According to PBE, nickeline (NiAs) [P63/mmc] has an a-axis length of 3.648 Å and a cell length c of 5.050 Å. Experimentally, it has a = 3.61, c = 5.03 Å (NiAs type, composition may deviate from nominal).
At the PBEsol level, Pb substituting for Al in ScAlO3 [R3c] (12.5% Pb) shows an a-axis length of 5.149 Å, a cell length c of 13.55 Å, a mean dopant-site bond length (CN = 6) of 2.262 Å and a relative change in volume per atom of 5.743 %.
According to LDA, CaF2 [Fm-3m] has an a-axis length of 5.325 Å. Experimentally, it has a = 5.463 Å (fluorite type).
According to PBEsol, NiAlF5 [C2/m] has an a-axis length of 7.060 Å, a b-axis length of 7.386 Å and a cell length c of 3.506 Å.